Calculations on SrTiO3 (R3m) with rigid-ion Morse (force field) yield a ΔE (vs. P4mm phase) of 0.000 meV/atom.